Calculated properties

Calculations on the Si_P defect in BaScP₂O₈ [P3̄m1, no. 164] (1 in 6) with HSE06 (remark: doubtful: it includes the strain energy of another functional's geometry) yield a substitution energy E_sub of 2.76 eV.
Calculations on the Cd_In defect (site 2 of 4) in ordered In₀.₈Al₀.₂As₀.₂Sb₀.₈ [P1, no. 1] (1 in 12) with PET-OMAD-S (machine-learned potential) yield a substitution energy E_sub of 0.45 eV.
With PBEsol, we obtain for the Fe_Al defect (site 3 of 3) in h-TiAl₂ (1 in 24) a substitution energy E_sub of 0.70 eV.
With MACE-MPA-0+D3(BJ) (machine-learned potential), we obtain for the Pt_Si defect in Cu₂CdSiS₄ [Pmn2₁, no. 31] (1 in 4) a substitution energy E_sub of 2.80 eV.
With r2SCAN+rVV10, we obtain for the Ag_Pt defect in platinum palladium indium germanide PtPd₄InGe [P4/mmm, no. 123] (1 in 4) a substitution energy E_sub of 0.10 eV.
With r2SCAN, we obtain for a vanadium substitutional on Zr (site 2 of 2) in zirconium nickel bismuth antimonide Zr₃Ni₄Bi₂Sb₂ [Fmm2, no. 42] (1 in 9) a substitution energy E_sub of 2.21 eV.
With r2SCAN+D3(BJ), we obtain for the Ge_N defect in PNF₂ [Cmc2₁, no. 36] (1 in 8) a substitution energy E_sub of 4.03 eV.
Calculations on the As_O defect in lanthanum yttrium oxide LaYO₃ [P6̄m2, no. 187] (1 in 18) with PBEsol yield a substitution energy E_sub of 7.21 eV.
Calculations on the Ni_Co defect (site 1 of 2) in Mn₂IrCo₂PtAl₂ [P4̄m2, no. 115] (1 in 8) with PBEsol yield a substitution energy E_sub of 0.04 eV.
With OFR2, we obtain for the Bi_Ge defect in palladium platinum germanide Pd₃PtGe₂ [C2/c, no. 15] (1 in 8) (remark: doubtful: it includes the strain energy of another functional's geometry) a substitution energy E_sub of 1.09 eV.
Calculations on Pd substituting for Pt (4-fold site) in YPt4Ga2Al [R-3m] (1 in 16) with PBEsol yield a substitution energy E_sub of 0.41 eV.
Calculations on the S_N defect (site 1 of 2) in In₄N₂PAs [P1, no. 1] (1 in 8) with r2SCAN yield a substitution energy E_sub of -2.36 eV.
With PBEsol, we obtain for the P_As defect (site 1 of 2) in ordered CdSnAs₁.₅Sb₀.₅ [C2, no. 5] (1 in 12) a substitution energy E_sub of 0.01 eV.
With HSE06, we obtain for the Zn_Al defect in ZrIn₂Al intermetallic [I4/mmm, no. 139] (1 in 9) a substitution energy E_sub of 0.41 eV.
With MACE-MPA-0 (machine-learned potential), we obtain for the Cd_In defect in indium gallium sulfide InGaS₃ [P6₁, no. 169] (1 in 6) a substitution energy E_sub of 0.70 eV.
Calculations on the Hf_Ta defect in Ta₂W₃Mo₂ intermetallic [C2/m, no. 12] (1 in 8) with r2SCAN yield a substitution energy E_sub of 0.77 eV.